Computed values

When NiRh3Co4 (P4mm) is calculated with r2SCAN meta-GGA, the total magnetic moment per atom is 1.30 Bohr magnetons per atom.
We ran WC on ScMnPt2 (P4/mmm) and found that its total magnetic moment per atom is 0.97 Bohr magnetons per atom.
We ran r2SCAN-L on Ru3Co2 (I4/mmm, #139) (+2.4% [001] uniaxial strain) (remark: doubtful) and found that its total magnetic moment per atom is 0.60 Bohr magnetons per atom.
We ran TM on FePd7 (Fm-3m, #225) and found that its total magnetic moment per atom is 0.69 Bohr magnetons per atom.
We ran WC on Ag2Cu2O3 (I41/amd) (at 3 GPa) (remark: doubtful) and found that its total magnetic moment per atom is 0.00 Bohr magnetons per atom.
We ran MS-PBEl on Ru4FeAl3 (P4/mmm) (-2.25% uniaxial strain along [001], other dimensions held) and found that its total magnetic moment per atom is 0.00 Bohr magnetons per atom.
We ran r2SCAN meta-GGA on Mn2InTaO6 (R3, #146) and found that its total magnetic moment per atom is 0.00 Bohr magnetons per atom.
We ran PBEsol+SOC on Rh4NiCu (P3m1, #156) and found that its total magnetic moment per atom is 0.25 Bohr magnetons per atom.
When NiCo6Ag (P4/mmm, #123) (at 6 gigapascals) is calculated with HSE06 hybrid DFT (remark: doubtful: the cell isn't fully relaxed), the total magnetic moment per atom is 1.57 Bohr magnetons per atom.
We ran r2SCAN+rVV10 on HfVS2Se2 (P-3m1) (on the lattice of HfTaS2Se2) and found that its total magnetic moment per atom is 0.17 Bohr magnetons per atom.
When Mn3Fe3Co2Pt2 (P4mm, #99) is calculated with BEEF-vdW (remark: doubtful: it relaxed to a cell whose proportions differ from the given one's by over 8%), the total magnetic moment per atom is 2.21 Bohr magnetons per atom.
When TiCr2AlC2 (P63/mmc) (-1% uniaxial strain along [0001]) is calculated with r2SCAN meta-GGA, the total magnetic moment per atom is 0.48 Bohr magnetons per atom.